{"compound": "Pd2In", "space_group": "Pnma, no. 62", "system": "(001) face, 16.5 Å thick", "method": "HSE06", "vacuum work function [eV]": 4.36}
{"compound": "Al2O3", "space_group": "P63/mmc, no. 194", "method": "r2SCAN+D3(BJ)", "calculated max. energy gap near EF [eV]": 5.310, "calculated E_LUMO − E_HOMO [eV]": 5.310, "experiment": "Al2O3 (phase not stated): band gap 9.0 eV (bulk)"}
{"compound": "Pt2Zn3Sn2", "space_group": "P63/mmc, no. 194", "system": "Zn_i^× center, relative to the pure elements, supercell of 42 atoms", "method": "HSE06", "remark": "doubtful: it includes the strain energy of another functional's geometry", "formation energy E_f [eV]": 1.16}
{"compound": "ScAsTe", "space_group": "P4/nmm, no. 129", "system": "P_As center, 1 out of 8", "method": "PBEsol", "substitutional energy [eV]": 0.05}
{"compound": "Sc2Au2Zn3", "space_group": "C2/m, no. 12", "system": "V_Sc^× center, relative to the pure elements, supercell of 28 atoms", "method": "PBEsol", "formation energy E_f [eV]": 2.89}
{"compound": "wurtzite CdSe", "space_group": "P63mc", "method": "TASK", "calculated max. energy gap near EF [eV]": 2.050, "calculated E_LUMO − E_HOMO [eV]": 2.050, "experiment": "band gap 1.74 eV (300 K)"}
{"compound": "Sc3BiTe2", "system": "(001) film, about 12 Å thick (on the ordered crystal's own axes)", "method": "PBEsol", "electronic DOS in a window of about ±0.2 eV centered on the Fermi energy [states/eV per atom]": 0.779}
{"compound": "BeCdHgTe3", "space_group": "Cm", "system": "(010) surface, 10.9 Å film", "method": "PET-MAD-S 1.6 (machine-learned potential)", "surface energy σ [J m⁻²]": 0.24}
{"compound": "SrCaSiO4", "space_group": "P21/m", "system": "Sb substituting for Si, 1 in 4", "method": "sX-LDA", "remark": "doubtful", "calculated max. energy gap near EF [eV]": 1.988}
{"compound": "MnCo5Ga4", "space_group": "P4/mmm, no. 123", "system": "(110) face, 8.0 Å thick", "method": "PBEsol", "electronic DOS in a window of about ±0.2 eV centered on the Fermi energy [states/eV per atom]": 0.934, "electron spin polarization in an energy window around EF [%]": 23.17, "highest spin moment of any atom [μ_B]": 3.217}
{"compound": "MnP-type PtSi", "system": "W_Pt center, 1 out of 16", "method": "r²SCAN", "electronic DOS in a window of about ±0.4 eV centered on the Fermi energy [states/eV per atom]": 0.233}
{"compound": "VNi2Ga", "space_group": "Fm-3m, no. 225", "system": "(110) face, 4.0 Å thick", "method": "r²SCAN", "electronic DOS in a window of about ±0.2 eV centered on the Fermi energy [states/eV per atom]": 0.728}